In₂MgSeSTe₂ (space group P1, no. 1), P1 chemical order, 67% hetero-pairs by HSE06 => unit cell dimension a 6.062 Å, length of lattice vector b 6.212 Å, length of lattice vector c 7.289 Å, crystal density 4.617 g/cm³, average nearest-neighbor distance 2.588 Å
hcp tantalum (space group P6₃/mmc, no. 194) by r2SCAN => density of electronic states g(E) within roughly 0.2 eV on either side of the Fermi level 1.218 states/eV per atom, mean carrier speed at the Fermi energy 5.079 10⁵ m/s, total energy with respect to the Pm3̄n structure 284.7 meV/atom
antimony (space group C2/m, no. 12) by vdW-DF => bulk modulus B_0 23 GPa; vs expt.: Sb (trigonal, R-3m): bulk modulus = 42 GPa
Sn₃Fe₃Mn₂ (space group Pmmm, no. 47) by r2SCAN => magnetic moment per atom 1.72 Bohr magnetons per atom
Co₂Cu₂Fe₃ (space group C2/m, no. 12) by PBEsol => enthalpy of formation 0.12 eV atom⁻¹
ordered Ge₀.₇₅Si₀.₂₅C (space group P6̄m2, no. 187), +2% strain along [112̄0], no Poisson relaxation by GW (G₀W₀@r²SCAN) => calculated bandgap energy 2.07 eV
ZnPt₂Ge₂ (space group P3̄m1, no. 164) by r2SCAN => atomic volume 16.8 Å³/atom
Al₄NiCo₅Mo₂ (space group I4/mmm, no. 139) by PET-OMat-S (machine-learned potential) => C44 151.3 GPa, Poisson's ratio (Voigt–Reuss–Hill average) 0.275, isotropic aggregate V_P 6.635 km/s, S-wave velocity of the polycrystalline material 3.695 km/s, elastic-constant Debye temperature T_D 533.6 K
Pd7Cu2 (space group C2/m) by MACE-MPA-0 (machine-learned potential) => enthalpy of formation -0.05 eV atom⁻¹
zincblende magnesium selenide, biaxial ε_∥ = +3%, (001) plane by DSH => calculated direct band gap 4.287 eV, median optical excitation energy 8.055 eV; vs expt.: unstrained MgSe (zinc blende, F-43m): band gap = 4.05 eV (300 K)
Al₂ZnS₂TeSe (space group P1, no. 1) by r2SCAN => E_onset (α = 10 μm⁻¹) 3.551 eV, reflectivity at 589 nm 19.75 %, refractive index at a wavelength of 589 nm 2.600, extinction coefficient at 589 nm 0.000, refractive index at a wavelength of 193 nm 2.360, extinction coefficient at 193 nm 2.055
MoZrCN (space group P4mm) by OFR2 => reflectivity at 589 nm 56.59 %, refractive index at a wavelength of 589 nm 2.354, extinction coefficient at 589 nm 3.232, refractive index at a wavelength of 193 nm 2.094, extinction coefficient at 193 nm 2.063
AgCoVNb₅ (space group Pmm2, no. 25) by PET-OMat-S (machine-learned potential) => Voigt–Reuss–Hill shear modulus 57.68 GPa, polycrystalline Young's modulus (Hill) 155.3 GPa, Poisson's ratio (Voigt–Reuss–Hill average) 0.346, isotropic aggregate V_P 5.383 km/s, S-wave velocity of the polycrystalline material 2.609 km/s, elastic-constant Debye temperature T_D 341.4 K
ReW₅Ta (space group Fmm2, no. 42) by HSE06 => atomic volume 15.9 Å³/atom
Sr2CuPd3P4 (space group P-4m2), +3% biaxial strain in the (001) plane by LDA (remark: doubtful) => density of electronic states g(E) within roughly 0.2 eV on either side of the Fermi level 0.416 states/eV per atom
Mo7Cu (space group I4/mmm), on the lattice of V7Cu by r2SCAN => average nearest-neighbor distance 2.561 Å, mean Mo-site bond distance (CN = 8) 2.570 Å